DFT results

Formula  Space group  System  Theory  Result
RbLiZnO2  C2/m  -  HSE06  length of lattice vector a 10.87 Å; cell parameter along the b axis 3.389 Å; c-axis length 8.454 Å; D_calc 4.569 g/cm³; average nearest-neighbor distance ⟨d_NN⟩ 2.150 Å; β (conventional cell) 117.7 deg
Au1 Cu1 Pd1 Sc1  I-4m2, no. 119  -  r2SCAN  length of lattice vector a 3.972 Å; c-axis length 7.978 Å
boron disulfide (BS2)  P21/c, no. 14  gallium replacing boron (Ga_B) (site 1 of 2), 1 in every 16 substituted  r²SCAN+D3(BJ)  length of lattice vector a 6.907 Å; cell parameter along the b axis 10.62 Å; c-axis length 7.717 Å; average nearest-neighbor distance at the 3-coordinate dopant site 2.173 Å; atomic volume change ΔΩ/Ω_0 1.919 %
As1 Ga1 In1 Sb1  P3m1, no. 156  -  r2SCAN  length of lattice vector a 4.314 Å; c-axis length 7.117 Å; D_calc 5.519 g/cm³; average nearest-neighbor distance ⟨d_NN⟩ 2.559 Å; avg. distance from Ga to its 4 NNs 2.606 Å
O6 Pt2 Rh1 Zn1  Cmmm, no. 65  -  r2SCAN  length of lattice vector a 7.096 Å; cell parameter along the b axis 10.02 Å; c-axis length 3.125 Å
V3WAl2C2  P3m1  -  r2SCAN  length of lattice vector a 2.918 Å; c-axis length 13.22 Å
Ge2 Se2 Sn1 Te1  Cmc21, no. 36  -  HSE06  length of lattice vector a 17.80 Å; cell parameter along the b axis 6.260 Å; c-axis length 6.160 Å; D_calc 5.319 g/cm³; average nearest-neighbor distance ⟨d_NN⟩ 2.675 Å; smallest interatomic separation 2.526 Å
gillardite (H6Cu3NiO6Cl2)  -  -  PBEsol  length of lattice vector a 6.944 Å; c-axis length 13.23 Å
β-tungsten disilicide  -  erbium replacing tungsten (Er_W), 1 in every 9 substituted  PBEsol  length of lattice vector a 4.661 Å; c-axis length 6.549 Å; average nearest-neighbor distance at the 10-coordinate dopant site 2.675 Å; atomic volume change ΔΩ/Ω_0 2.690 %
Hf3AlN  Cmcm  Bi substituting for Hf (15-fold site), 1 in 18  r2SCAN  length of lattice vector a 3.336 Å; cell parameter along the b axis 11.48 Å; c-axis length 8.834 Å; average nearest-neighbor distance at the 2-coordinate dopant site 2.797 Å; atomic volume change ΔΩ/Ω_0 1.794 %
Ge2 Na2 Se6 Zn1  Fmmm, no. 69  cadmium replacing zinc (Cd_Zn), 1 in every 4 substituted  r2SCAN  length of lattice vector a 11.13 Å; cell parameter along the b axis 11.13 Å; c-axis length 19.05 Å; average nearest-neighbor distance at the 4-coordinate dopant site 2.657 Å; atomic volume change ΔΩ/Ω_0 1.240 %
Al1 C1 In1 Sc2  P4/mmm, no. 123  zinc replacing indium (Zn_In), with 12.5% zinc  r2SCAN  length of lattice vector a 4.604 Å; c-axis length 3.985 Å; average nearest-neighbor distance at the 12-coordinate dopant site 3.072 Å; atomic volume change ΔΩ/Ω_0 -0.683 %
ordered InTe0.5Se0.5  P-6m2, no. 187  zinc replacing indium (Zn_In) (next to 1 In and 3 Te), 1 in every 16 substituted  r²SCAN+D3(BJ)  length of lattice vector a 4.183 Å; c-axis length 16.89 Å; average nearest-neighbor distance at the 4-coordinate dopant site 2.623 Å; atomic volume change ΔΩ/Ω_0 -2.045 %
V2NbMoS8  Imm2  Ti substituting for V, 1 in 4  rVV10  length of lattice vector a 3.284 Å; cell parameter along the b axis 24.19 Å; c-axis length 5.691 Å; average nearest-neighbor distance at the 6-coordinate dopant site 2.443 Å; atomic volume change ΔΩ/Ω_0 1.133 %
TiNb2Ga2  P4/mbm  -  r2SCAN  length of lattice vector a 6.868 Å; c-axis length 3.517 Å
NaSeAsS  Cc  -  r2SCAN  length of lattice vector a 12.99 Å; cell parameter along the b axis 5.788 Å; c-axis length 5.761 Å